Within PBE, CsRbSnI<sub>6</sub> (space group F-43m) is found to have a calculated bandgap energy of 0.20 eV.

Within PBE, PbCd4Se5 (space group Imm2) is found to have a calculated bandgap energy of 1.17 eV.

A (100)-oriented surface of Cd<sub>3</sub>SeTe<sub>2</sub> (space group I-4m2) (6.7 Å thick layer) was studied in HSE06, where its calculated bandgap energy equals 2.19 eV.

rock-salt lead telluride (space group Fm-3m) was studied in HSE03, where its calculated bandgap energy equals 0.90 eV. As measured, it has a band gap of 0.3 eV (approximate).